{"compound": "diamond cubic Si", "system": "Nb_Si defect, charge -1, spin 1, about Td symmetry, nucleus: Si with 4 Si at 2.34 to 2.36 Å, 3.89 Å from the atom with the most spin, mean of 12 alike", "method": "r2SCAN on HSE06 geometries", "remark": "the isotropic part lacks core polarization", "Si-29 contact hyperfine constant [MHz]": -24.7, "²⁹Si anisotropic hyperfine parameter b (with A∥ = a + 2b) [MHz]": -0.76}
{"compound": "β-Si₃N₄", "system": "Taᵢ defect, charge 0, spin 1/2, about S6 symmetry, nucleus: Si with 4 N at 1.73 to 1.74 Å, 5.36 Å from the atom with the most spin, mean of 6 alike", "method": "r2SCAN on HSE06 geometries", "remark": "the isotropic part lacks core polarization", "Si-29 contact hyperfine constant [MHz]": -0.50, "²⁹Si anisotropic hyperfine parameter b (with A∥ = a + 2b) [MHz]": -0.09}
{"compound": "low quartz (SiO₂)", "system": "Agᵢ defect, charge +2, spin 1/2, about C2 symmetry, nucleus: Si with 4 O at 1.58 to 1.69 Å, 2.89 Å from the atom with the most spin, mean of 2 alike", "method": "hybrid DFT (HSE06)", "remark": "the isotropic part lacks core polarization", "Si-29 contact hyperfine constant [MHz]": 5.82, "²⁹Si anisotropic hyperfine parameter b (with A∥ = a + 2b) [MHz]": 0.40}
{"compound": "4H-SiC", "system": "Wᵢ defect, 4H polytype, charge +1, spin 1/2, about C3v symmetry, nucleus: Si with 4 C at 1.77 to 2.05 Å and 1 W at 2.21 Å, 2.21 Å from the atom with the most spin, mean of 3 alike", "method": "DD-PBE0 on HSE06 geometries", "remark": "the isotropic part lacks core polarization", "Si-29 contact hyperfine constant [MHz]": 11.5, "²⁹Si anisotropic hyperfine parameter b (with A∥ = a + 2b) [MHz]": -1.68}
{"compound": "zinc blende SiGe", "system": "nearest-neighbor B_Ge–V_Si pair, an ordered alloy, charge 0, spin 1/2, about Cs symmetry, nucleus: Si with 4 Ge at 2.40 to 2.41 Å, 2.4 Å from the atom with the most spin, mean of 2 alike", "method": "DD-PBE0 on HSE06 geometries", "remark": "the isotropic part lacks core polarization", "Si-29 contact hyperfine constant [MHz]": -8.27, "²⁹Si anisotropic hyperfine parameter b (with A∥ = a + 2b) [MHz]": -4.07}
{"compound": "sinoite (Si₂N₂O)", "system": "V_N defect, charge -2, spin 1/2, about C1 symmetry, nucleus: Si with 1 O at 1.64 Å and 3 N at 1.68 to 1.75 Å, 3.24 Å from the atom with the most spin", "method": "DD-PBE0 on HSE06 geometries", "remark": "the isotropic part lacks core polarization", "Si-29 contact hyperfine constant [MHz]": -59.2, "²⁹Si anisotropic hyperfine parameter b (with A∥ = a + 2b) [MHz]": -2.91}